DFT results

r2SCAN with HSE06 band edges gives substitutional Mn on the Mg site in ZnMgO₂ (space group Pmc2₁) (chemically ordered alloy) (remark: this method missed its lab check) a minimum stable charge state of 0.00 e.
DD-RSH-CAM predicts that substitutional As on the Te site in CdMg₃Te₄ (space group P4̄3m) (chemically ordered alloy) (remark: a further charge may be stable; this method missed its lab check) has a minimum stable charge state of -1 e.